Computed values

Crystal & System & Functional & Remark & Binding energy to the surface (negative if bound) [eV] \\
\hline
SiMe3Cl adsorbed on bare α-quartz SiO2(0001), closed by siloxane bridges & molecular adsorbate, areal density 0.70 nm⁻² & ωB97M-V//r2SCAN+rVV10 & not checked against measurements & -0.38 \\
SiMe3(OEt) adsorbed on Si(100)-(2×1), with one Cl on each dimer atom & molecular adsorbate, areal density 0.85 nm⁻² & ωB97M-V//r2SCAN+rVV10 & not checked against measurements & -0.46 \\